When ordered Mg0.5Cd0.5O in P4/nmm is calculated with PBE0-1/3, the computed band gap is 3.6 eV.